Calculated properties

* diamond cubic Si (Fd$\bar{3}$m), complex of a substitutional S dopant and a substitutional Al dopant (S$_{\mathrm{Si}}$–Al$_{\mathrm{Si}}$), charge 0, spin 1/2, about Cs symmetry, nucleus: Si with 4 Si at 2.35 to 2.36 Å, 5.77 Å from the atom with the most spin, mean of 2 alike: HSE06 (remark: the isotropic part lacks core polarization) principal ²⁹Si hyperfine value (smallest in size) -29.6 MHz, principal ²⁹Si hyperfine value (middle in size) -30.2 MHz, principal ²⁹Si hyperfine value (largest in size) -34.8 MHz